Computed values

crystal & space group & case & experiment & theory & remark & result \\
\hline
2H-WTe2 & P63/mmc, #194 & - & WTe2 (Pmn21): formation enthalpy -38 kJ/mol, or -0.131 eV/atom (single crystal, 298.15 K, fluorine combustion calorimetry) & AM05 & doubtful: it includes the strain energy of another functional's geometry & formation energy from the elements 0.0 eV atom⁻¹ \\
ZrTa3C4 & Pm-3m, #221 & - & - & PET-OMAD-S (machine-learned potential) & - & bulk elastic modulus 283 GPa \\
MnNiP(010) & Pnma, #62 & t_film = 6.9 Å & - & DFT (LDA) & - & magnetic moment per atom 0.7 μB per atom \\
TiMoN2 & P-6m2 & - & - & MACE-MPA-0 (machine-learned potential) & - & Hill-averaged shear modulus G_H 140.6 GPa; modulus of elasticity (Hill average) 371.5 GPa; C11 580.6 GPa; C12 240.0 GPa; C13 189.9 GPa; C33 723.8 GPa \\
BaMg2P2(11-20) & P-3m1, #164 & t_film = 11.0 Å & - & PBE0@PBE & - & calculated electronic band gap 2.6 eV \\
WMoSTe3 & P3m1, #156 & neutral vacancy on the S sublattice (V_S), supercell of 24 atoms & - & DFT-PBE & doubtful & total spin moment per cell 0.222 Bohr magnetons; largest on-site spin moment 0.076 Bohr magnetons \\
CuSnO2 & P4mm & - & - & LDA+U & - & electronic density of states near the Fermi level (within about 0.2 eV) 0.431 states/eV per atom; avg. Fermi velocity v_F 3.354 10⁵ m/s \\
wurtzite GaSb(11-20) & - & t_film = 8.6 Å & - & DFT-PBEsol & - & surface energy 0.5 J/m^2 \\
TiO2(B) & C2/m & (100) surface, 11.8 Å film & TiO2 (TiO2 (B), C2/m): band gap 3.0 eV (n-type) & vdW-DF-cx & - & calculated electronic band gap 2.8 eV \\
WMoS2Se2 & Cm & sheet, 1 layer & - & DFT-r2SCAN & - & EA 3.9 eV \\
InAlS3 & P63/mmc & neutral Li interstitial, 30-atom cell, from the pure elements & - & MACE-MPA-0 (machine-learned potential) & - & formation energy -0.8 eV \\
ScSb3Se2Te4 & Cm & neutral Te-on-Sb antisite (site 2 of 3), 30-atom cell & - & PBE+D3(BJ) & doubtful & total spin moment per cell 0.081 Bohr magnetons; largest on-site spin moment 0.010 Bohr magnetons \\
ordered LaMg2.5Cd1.5 & C222, #21 & - & - & PBEsol+D3(BJ) & doubtful: it includes the strain energy of another functional's geometry & formation energy from the elements -0.1 eV atom⁻¹ \\
PtS2 & P-3m1, #164 & 2D slab, 1-layer-thick film & - & HSE03 & - & calculated min. direct gap 2.627 eV \\
GaAlO3(11-20) & R3c, #161 & t_film = 4.9 Å & - & HSE06@PBE & - & ionization potential (IP) 8.1 eV \\
tetragonal spinel Cu2GeO4 & - & - & - & vdW-DF-cx & - & formation energy from the elements -1.0 eV atom⁻¹ \\
In2Ga4AsSb5 & Pm & - & - & PBE+D3(BJ) & - & electronic density of states near the Fermi level (within about 0.4 eV) 0.073 states/eV per atom \\
zincblende GaN(110) & - & t_film = 11.1 Å & GaN (P63mc): ionisation energy 7.5 eV (p-type; sum of electron affinity and band gap) & DFT (LDA) & - & ionization potential (IP) 6.1 eV \\
PbCdTe2 & R-3m & (11-20) surface, 6.7 Å film & - & r2SCAN+rVV10 & - & surface energy 0.5 J/m^2 \\
ordered Mg0.5Zn0.5Se(11-20) & R3m, #160 & t_film = 4.1 Å & - & HSE06@PBE & - & ionization potential (IP) 6.8 eV \\
Ti2V2GeSi7 & C2 & - & - & DFT-PBEsol & - & electronic density of states near the Fermi level (within about 0.4 eV) 0.375 states/eV per atom \\
SnSi6Ge7 & R3, #146 & C substitutional on Ge (C_Ge) (site 3 of 3), site fraction 1/21 & - & DFT-PBEsol & - & energy of substitution 1.2 eV \\
pyrite-type PtSb2 & Pa-3, #205 & neutral vacancy on the Pt sublattice (V_Pt), 24-atom supercell, Sb-rich conditions & - & rev-vdW-DF2 & doubtful: it includes the strain energy of another functional's geometry & formation energy 1.6 eV \\
MgAg2(001) & Immm, #71 & t_film = 13.3 Å & - & DFT-r2SCAN & - & WF 4.2 eV \\
ZnSiO3 & Cm, #8 & neutral vacancy on the Si sublattice (V_Si) (4-fold site), vs. pure elements, 30 atoms/cell & - & DFT-r2SCAN & doubtful: it includes the strain energy of another functional's geometry & formation energy 10.6 eV \\
ordered GaSe0.5S0.5 & - & neutral Se on the Ga site (Se_Ga) (next to 1 Ga, 1 S and 2 Se) in a sheet, supercell of 36 atoms & - & HSE06@PBE & doubtful & ionization potential (IP) 6.0 eV \\
FeCoPtNi & P4/mmm, #123 & neutral Pt on the Fe site (Pt_Fe), supercell of 32 atoms & - & DFT-PBE & - & mean radial shift ⟨Δr⟩ of the defect's first neighbours (negative if inward) 0.038 Å; largest displacement of a host atom 0.077 Å \\
InGa2Al2Sb5 & R3m & (11-20) surface, 4.5 Å film & - & DFT-PBE & - & ionization potential (IP) 4.9 eV \\
InGa2SbBi2 & P3m1 & neutral Sb vacancy, 24-atom cell, from the pure elements & - & DFT-PBEsol & - & formation energy 2.0 eV \\
4H-SnSe2 & P63mc & sheet, 2 layers & SnSe2 (P-3m1): electron affinity 5.18 eV (n-type) & r2SCAN+D3(BJ) & - & EA 5.3 eV \\
Bi3SbTe6 & Cm & sheet, 1 layer & - & r2SCAN+D3(BJ) & doubtful & hole eff. mass (directional harmonic avg.) 0.535 mₑ \\
Ba3SrTa2O9 & P-3m1, #164 & neutral vacancy on the Ta sublattice (V_Ta), supercell of 30 atoms & - & DFT (LDA) & - & total spin moment per cell 5 Bohr magnetons \\